Relaxed structures from a DFT study of gaseous SiF3(hmds); name: (bis(trimethylsilyl)amino)trifluorosilane

They can include metastable forms and fragments. An ion may have rearranged or come apart. Learned potentials proposed many of the starting structures.

The neutral form of SiF3(hmds) (6 C, 3 F, 18 H, 1 N and 3 Si atoms, singlet), relaxed in ωB97X-D3(BJ):
31
pbc="F F F"
Si -0.038 2.329 -0.389
F -1.455 3.036 -0.456
F 0.796 3.121 0.706
F 0.672 2.651 -1.773
C -2.11 -1.499 -0.503
Si -0.826 -0.367 -1.254
C 0.527 -1.339 -2.099
C -1.698 0.678 -2.536
N -0.11 0.694 -0.039
Si 0.786 0.085 1.357
C 0.231 0.97 2.905
C 0.468 -1.737 1.628
C 2.61 0.337 1.049
H -2.762 -0.944 0.191
H -1.683 -2.355 0.033
H -2.746 -1.895 -1.311
H 0.1 -2.01 -2.862
H 1.11 -1.954 -1.399
H 1.223 -0.651 -2.605
H -1.026 1.367 -3.067
H -2.13 -0.005 -3.286
H -2.524 1.263 -2.104
H -0.856 0.859 3.044
H 0.729 0.528 3.783
H 0.468 2.043 2.886
H 1.144 -2.063 2.435
H -0.562 -1.929 1.962
H 0.676 -2.367 0.752
H 2.851 1.4 0.897
H 3.205 -0.025 1.904
H 2.932 -0.218 0.153

The cation of SiF3(hmds) (6 C, 3 F, 18 H, 1 N and 3 Si atoms, charge +1, doublet), relaxed in ωB97X-D3(BJ):
31
pbc="F F F"
Si 2.037 -0.844 -0.97
F 1.922 -2.373 -1.266
F 3.109 -0.52 0.122
F 2.391 -0.079 -2.287
C 1.058 -2.452 1.691
Si -0.001 -0.979 1.323
C 0.417 0.482 2.403
C -1.793 -1.448 1.256
N 0.481 -0.309 -0.329
Si -0.402 1.051 -1.197
C -0.653 0.426 -2.927
C 0.818 2.448 -1.018
C -2.016 1.442 -0.385
H 0.783 -2.789 2.705
H 0.866 -3.29 1.006
H 2.137 -2.239 1.707
H -0.174 1.378 2.171
H 0.19 0.182 3.44
H 1.488 0.727 2.349
H -2.055 -1.946 0.309
H -1.959 -2.181 2.063
H -2.475 -0.606 1.419
H 0.282 0.284 -3.486
H -1.229 -0.511 -2.937
H -1.252 1.186 -3.457
H 1.002 2.694 0.038
H 1.776 2.263 -1.522
H 0.353 3.33 -1.491
H -2.4 2.345 -0.889
H -2.764 0.65 -0.527
H -1.938 1.68 0.685

The anion of SiF3(hmds) (6 C, 3 F, 18 H, 1 N and 3 Si atoms, charge -1, doublet), relaxed in ωB97X-D3(BJ):
31
pbc="F F F"
Si -0.143 2.469 -0.434
F -1.265 2.99 0.731
F 1.139 3.025 0.453
F 0.816 2.326 -1.846
C -2.078 -1.554 -0.668
Si -0.778 -0.334 -1.296
C 0.629 -1.333 -2.05
C -1.634 0.576 -2.696
N -0.216 0.722 -0.062
Si 0.651 0.181 1.325
C 0.257 1.191 2.854
C 0.229 -1.604 1.784
C 2.509 0.196 1.034
H -2.858 -1.014 -0.106
H -1.671 -2.34 -0.017
H -2.56 -2.045 -1.531
H 0.266 -1.997 -2.854
H 1.141 -1.955 -1.299
H 1.37 -0.638 -2.477
H -0.947 1.259 -3.214
H -2.022 -0.165 -3.417
H -2.481 1.173 -2.322
H -0.825 1.165 3.057
H 0.792 0.78 3.728
H 0.544 2.242 2.716
H 0.844 -1.879 2.658
H -0.829 -1.715 2.067
H 0.452 -2.323 0.981
H 2.839 1.212 0.771
H 3.058 -0.137 1.932
H 2.774 -0.474 0.199

The neutral form of SiF2(hmds) (6 C, 2 F, 18 H, 1 N and 3 Si atoms, doublet), relaxed in ωB97X-D3(BJ):
30
pbc="F F F"
Si 0.047 2.046 -1.423
F -0.224 1.754 -2.98
F 1.523 2.683 -1.373
C 2.785 -0.195 -1.231
Si 1.525 -0.057 0.14
C 1.26 -1.782 0.814
C 2.143 1.042 1.516
N 0.018 0.613 -0.5
Si -1.568 -0.01 -0.052
C -1.813 -1.769 -0.63
C -1.806 0.13 1.797
C -2.867 1.041 -0.898
H 3.08 0.785 -1.631
H 3.691 -0.696 -0.854
H 2.387 -0.801 -2.061
H 1.022 -2.5 0.015
H 2.211 -2.1 1.273
H 0.483 -1.85 1.589
H 3.085 0.654 1.938
H 1.404 1.1 2.332
H 2.329 2.064 1.151
H -2.885 -2.019 -0.57
H -1.265 -2.507 -0.029
H -1.501 -1.879 -1.681
H -2.801 -0.247 2.086
H -1.74 1.184 2.109
H -1.056 -0.437 2.367
H -2.842 2.092 -0.571
H -3.863 0.639 -0.649
H -2.766 1.021 -1.995

The cation of SiF2(hmds) (6 C, 2 F, 18 H, 1 N and 3 Si atoms, charge +1, singlet), relaxed in ωB97X-D3(BJ):
30
pbc="F F F"
Si -1.305 1.255 1.032
F -2.109 0.489 2.18
F -2.356 1.644 -0.089
C 1.857 -0.557 -1.665
Si 0.197 0.256 -1.428
C -1.133 -0.49 -2.478
C 0.384 2.084 -1.69
N -0.289 0.01 0.325
Si 0.053 -1.367 1.169
C 0.515 -2.923 0.324
C -0.012 -1.414 2.996
C -0.452 2.712 1.729
H 1.819 -1.651 -1.762
H 2.284 -0.174 -2.606
H 2.568 -0.292 -0.865
H -1.265 -1.566 -2.288
H -2.098 0.01 -2.304
H -0.88 -0.372 -3.544
H -0.543 2.654 -1.536
H 0.681 2.233 -2.742
H 1.184 2.51 -1.066
H 1.611 -3.048 0.339
H 0.085 -3.767 0.889
H 0.17 -2.966 -0.718
H 0.086 -0.422 3.456
H -0.985 -1.833 3.308
H 0.776 -2.085 3.376
H 0.272 2.41 2.502
H 0.08 3.283 0.957
H -1.193 3.377 2.199

The anion of SiF2(hmds) (6 C, 2 F, 18 H, 1 N and 3 Si atoms, charge -1, singlet), relaxed in ωB97X-D3(BJ):
30
pbc="F F F"
Si 0.045 1.937 -1.895
F 0.87 1.115 -3.109
F 1.41 2.697 -1.248
C 2.879 -0.068 -1.157
Si 1.439 -0.006 0.042
C 1.291 -1.788 0.672
C 1.953 1.034 1.525
N -0.029 0.571 -0.658
Si -1.557 0.04 -0.093
C -1.96 -1.732 -0.609
C -1.689 0.116 1.792
C -2.991 1.073 -0.728
H 3.128 0.935 -1.529
H 3.761 -0.498 -0.649
H 2.63 -0.694 -2.028
H 1.104 -2.483 -0.162
H 2.252 -2.071 1.135
H 0.502 -1.935 1.424
H 2.899 0.67 1.963
H 1.18 1.017 2.311
H 2.091 2.077 1.201
H -2.991 -1.993 -0.311
H -1.278 -2.472 -0.165
H -1.888 -1.821 -1.706
H -2.685 -0.229 2.12
H -1.56 1.157 2.131
H -0.933 -0.499 2.304
H -2.881 2.132 -0.452
H -3.931 0.682 -0.296
H -3.062 1.037 -1.826
